{"compound": "BaMgAg2Au3", "space_group": "C2", "method": "MACE-MPA-0 (machine-learned potential)", "arithmetic mean of the Voigt and Reuss shear moduli [GPa]": 24.18, "Young's modulus (Voigt–Reuss–Hill average) [GPa]": 64.42, "isotropic Poisson ratio (VRH)": 0.332, "polycrystalline longitudinal sound velocity [km/s]": 3.038, "transverse wave speed cT in a polycrystalline solid [km/s]": 1.522, "Debye temperature ΘD from the average sound velocity [K]": 181.4}